Within r²SCAN with semicore states, an O atom (bonded to 1 In, 1 Ga and 1 Zn at 1.82 to 2.09 Å) in amorphous multicomponent oxide with In, Ga and Zn cations in a mole ratio of 1:3:2 (pristine structure from quench run 2) (remark: such values missed their lab check; a learned potential made the glass) is found to have a ¹⁷O C_Q of 5.31 MHz.
Within ωB97M-V//ωB97X-D3(BJ), the gas-phase dissociative ionization e⁻ + Ta(NtBu)F2 → TaF2 + NtBu⁺ (rearranged) + 2 e⁻ (remark: not checked against measurements; a ground state's spin is unsure) is found to have an Eth (thermochemical, 0 K) of 11.94 eV.
Within optB86b-vdW on r²SCAN geometries, vacancy-assisted lithium migration in Ru in P63/mmc (replacing ruthenium, with a ruthenium-site vacancy as its partner) (remark: not checked against measurements) is found to have an Em (3D) of 1.88 eV, a maximum saddle-point energy of the dopant-moving jumps, with the lowest dopant–vacancy pair as zero of 0.63 eV and a solute–vacancy binding energy (positive = attractive) of 0.21 eV.
Within HSE06 ΔSCF on r²SCAN geometries, interstitial rhodium (Rh_{i}) in monoclinic HfO2 in P21/c (charge +3, atom: O with 1 Rh at 2.02 Å and 3 Hf at 2.13 to 2.22 Å, 2.0 Å from the defect) (remark: such values missed their lab check) is found to have an oxygen 1s core-electron binding energy minus its value at the same site in the defect-free lattice of 1.47 eV and an O 1s BE shift referenced to the mean over O sites in the pristine host of 1.21 eV.
An ordered monolayer of the carboxylic acid C13H26O2 (R-COOH → RCOO* + ½ H2, R = dodecyl) on bare W(110) (4.72 molecules per nm², 1 per cell) was studied in r²SCAN+rVV10 on rev-vdW-DF2 geometries (remark: this kind of calculation missed its lab check; such changes were mostly too negative), where its work function difference (coated minus uncoated) equals -2.37 eV.
Within ωB97M-V//ωB97X-D3(BJ), the gas-phase dissociative ionization e⁻ + Co(allyl)(CO)3 → Co(allyl)(CO)2⁺ + CO + 2 e⁻ (remark: not checked against measurements; far from the other functionals; the double hybrid and the other functionals disagree) is found to have an Eth (thermochemical, 0 K) of 7.44 eV.
Within r²SCAN-D4//ωB97X-D3(BJ), the gas-phase dissociation FeMe2 → FeMe + CH3 (remark: not checked against measurements) is found to have a BDE(0 K) of 2.27 eV.
Interstitial hydrogen (H_{i}) in ordered Hf0.5Zr0.5O2 in Pc (net magnetization 1 μB (q = 0), 0 μB (q = -1)) was studied in HSE (remark: one charge is never the lowest (negative U)), where its configuration coordinate displacement ΔQ for the 0/-1 transition equals 5.58 amu^½ Å and its peak atomic displacement for the 0/-1 charge-state pair equals 0.67 Å.
Within transition-state theory on r²SCAN+rVV10, the reaction Si-O + HCl → Si-Cl + H-O of one molecule with one Si-O bond in fluorinated silica glass (SiOF) at 7 at.% F (simulated as Si36F8O68) (at one 1.62 Å bond picked for a low product, with the attacked Si bonded to 1 F and 3 O, and the leaving O to 2 Si at an angle of 135° to the bond) (remark: not checked against measurements; the glass is a bond-switching model; no tunnelling or back reaction) is found to have a decadic logarithm of the kinetic prefactor in s⁻¹ with the zero-point vibrational term at 25 °C of 11.5, a log10 rate coefficient (s⁻¹, molecule already at the bond, 400 °C) of -0.5, a reaction rate per bond at 400 °C in equilibrium with a gas reservoir at 1 bar (log10 of the value in s⁻¹) of -3.5, a decadic logarithm of the kinetic prefactor in s⁻¹ with the zero-point vibrational term at 400 °C of 11.0, a log10 rate coefficient (s⁻¹, molecule already at the bond, 900 °C) of 4.3 and a reaction rate per bond at 900 °C in equilibrium with a gas reservoir at 1 bar (log10 of the value in s⁻¹) of 0.3.
Within r²SCAN ΔSCF, an O atom (neighbours Ga at 1.76 Å (which has 4 O), Zn at 1.96 Å (3 O), Zn at 1.97 Å (3 O); 2.61 Å from the defect) at an O vacancy holding two H (charge 0; as two H on metals; the missing O was bonded to 1 In and 3 Zn; nearest metals Zn at 1.9 Å, In at 2.0 Å, Zn at 2.1 Å, Zn at 2.9 Å and Zn at 3.1 Å) in low-density amorphous structure of InGaZnO4 at 4.75 grams per cubic centimetre (remark: not checked against measurements; a learned potential made the glass) is found to have an O 1s core-level shift (CLS) from the mean O binding energy in the pristine film of -0.56 eV.
Within r²SCAN+rVV10 on rescaled rev-vdW-DF2 geometries, substitutional S at a lattice site 2.3 Å below the stepped Mo(321) surface (remark: the same calculation in rev-vdW-DF2 missed its lab check on pure metals) is found to have a S-for-Mo substitutional energy with μ(S) = E(H2S, gas) − E(H2, gas) and μ(Mo) = E(solid Mo) per atom of 1.10 eV and an energy change on moving the impurity to this site from an equivalent site 4.0 Å below the surface of -0.44 eV.
Within PBE0-D3(BJ)//ωB97X-D3(BJ), the gas-phase dissociative electron attachment e⁻ + MgEt(OH) → MgEt⁻ + OH (remark: not checked against measurements) is found to have an Eth (thermochemical, 0 K) of 3.64 eV.
Within PBE0-D3(BJ)//ωB97X-D3(BJ), the gas-phase dissociation SiBr(OMe)2 → SiBr(OMe) + OCH3 (remark: not checked against measurements) is found to have a BDE(0 K) of 2.83 eV.
the aqueous cleavage of the Ge-O bond of Ge(OGeH3)(OH)2-OGeH3 (a cluster model of GeO2) by F⁻ (3 further explicit waters, etchant at 1 mol/L, associative path) was studied in ωB97M-V/SMD//B3LYP-D4 (remark: this method missed its lab check), where its ΔEel(separated reactants → reactant complex) equals -63.9 kJ/mol, its Eel(TS1, Ge-F formation) − Eel(separated reactants) equals -48.7 kJ/mol, its electronic energy of INT (adduct) relative to infinitely separated reactants equals -71.5 kJ/mol, its ΔEel(TS2, Ge–O cleavage + 2 H transfers) vs. separated reactants equals 1.8 kJ/mol and its electronic energy of the exit-channel complex relative to the separated-reactant asymptote equals -65.3 kJ/mol.
A vacancy of B next to interstitial H in BN in F-43m (charge -2) was studied in r²SCAN (remark: such values missed their lab check, which had only other elements), where its B 1s ΔBE (initial state, defective minus perfect crystal, 3-atom average at 2.3 Å from the defect center) equals -1.17 eV, its B 1s ΔBE (initial state, defective minus perfect crystal, 5-atom average at 2.5 Å from the defect center) equals -1.69 eV and its B 1s ΔBE (initial state, defective minus perfect crystal, 3-atom average at 2.7 Å from the defect center) equals -1.73 eV.
D019 Ir3Mo (r2SCAN lattice parameters and atomic positions) was studied in r²SCAN + spin-orbit coupling + Boltzmann transport with a constant mean free path (remark: the same calculation in r2SCAN missed its lab check; a component's sign depends on the scattering that is assumed), where its low-field ordinary Hall constant at 295 K for a field applied along the a direction (positive if hole-like) equals -0.564 ×10⁻¹⁰ m³/C, its initial slope dρ_H/dB of the ordinary Hall resistivity at 295 K for B ∥ c (negative if electron-like) equals 2.24 ×10⁻¹⁰ m³/C and its low-field ordinary Hall constant at 295 K, averaged over field directions (positive if hole-like) equals 0.369 ×10⁻¹⁰ m³/C.
GdScO3 with the perovskite structure ((001)-oriented film under -3% biaxial strain, space group P21/m) was studied in GGA-PBEsol (remark: not checked against measurements), where its lowest optical phonon frequency ω(Γ) for the 20-atom cell with no LO-TO correction equals 71 cm^-1 and its highest Γ-point optical phonon frequency (20-atom cell, without LO-TO splitting) equals 697 cm^-1.
interstitial B in a stack of amorphous HfO2 between TiN(001) electrodes with 5.2 extra O per nm² (interface 1, 2.4 Å from the electrode's surface plane, 8.6×10¹³ /cm²) was studied in GGA-PBEsol (remark: one site in one model), where its number of electrons donated to the metal gate by the defect, Bader partitioning equals 1.09 and its Bader partial charge of B equals 2.34 e.
Within RPBE//rev-vdW-DF2, the elementary step *RhCl(CO)2 + *AlH3 → *AlH3Cl + *Rh(CO)2 on the Rh(111) surface is found to have an E_act vs. separately adsorbed reactants of 0.90 eV.
the acid ionization [Ni(OH)2(H2O)4](aq) ⇌ H⁺(aq) + [Ni(OH)3(H2O)3]⁻(aq) was studied in PBE0-D3(BJ)/SMD//B3LYP-D4 with no outer waters and a literature proton hydration energy (remark: the same calculation in ωB97M-V/SMD missed its lab check; the method's mean absolute error on like measurements is 4.1 log units), where its acidity constant pK_a at 25 °C equals 17.0.
An O atom (bonded to 2 Si at 1.62 to 1.64 Å with an angle of 135°; 5.5 Å from the defect's centre; 3.7 Å into the amorphous SiO2 from the interface) at an O vacancy (charge -1; spin moment 1 μB; 0.5 Å into the monoclinic HfO2 from the interface) in a stack of monoclinic HfO2(001) on amorphous SiO2 was studied in HSE06 ΔSCF (remark: atoms' shifts narrowly missed their lab check; one small model of the interface; the mean of any spin-split line; includes this model's interface dipole), where its ΔEB(O 1s) relative to the average inside defect-free monoclinic HfO2 equals 1.29 eV.
Within HSE06 on r²SCAN geometries, a Zn atom (bonded to 4 O and 1 H; to 5 O without the defect; 1.96 Å from the defect) at an O vacancy holding one H (charge +1; as H on metal; the missing O was bonded to 1 In, 1 Ga and 2 Zn; nearest metals Ga at 1.8 Å, Zn at 2.0 Å, In at 2.1 Å, Zn at 2.7 Å and Zn at 3.0 Å) in amorphous multicomponent oxide with In, Ga and Zn cations in a mole ratio of 5:1:6 (remark: such values missed their lab check; a learned potential made the glass) is found to have a C_Q (e²qQ/h) of ⁶⁷Zn of -13.0 MHz.
The phosphorus-fluorine pair (P_{C}–F_{C}) in 4H-SiC (4H polytype, 0 charge state, C site with 4 Si neighbors at 1.89 Å) was studied in r²SCAN, where its C QTAIM charge (single atom, 3.9 Å from the defect centre, lower-valued of 2 site types there) equals -2.77 e, its Bader charge on a single C atom at 3.9 Å from the defect centre, the higher of 2 distinct values there equals -2.67 e, its atoms-in-molecules (AIM) charge of one carbon atom 4.1 Å from the defect's center equals -2.75 e, its C QTAIM charge (single atom, 4.4 Å from the defect centre, lower-valued of 2 site types there) equals -2.74 e, its Bader charge on a single C atom at 4.4 Å from the defect centre, the higher of 2 distinct values there equals -2.66 e and its atoms-in-molecules (AIM) charge of one carbon atom 4.9 Å from the defect's center equals -2.74 e.
perovskite SrTiO3 with 6 Zr for Ti in 8 formula units (one quasi-random cell, stress-free, space group P21, pseudocubic axes a ≤ b ≤ c, single domain at 0 K and fixed strain) was studied in GGA-PBEsol (remark: not checked against measurements; the cell is polar, so this may be a frozen ferroelectric's response; omits the quantum motion that keeps real SrTiO3 non-polar), where its secant permittivity along a between ±1 MV/cm equals 60.7, its field-induced polarization along a at 1 MV/cm equals 5.29 μC/cm² and its a-axis stored energy density U at 1 MV/cm equals 2.60 J/cm³.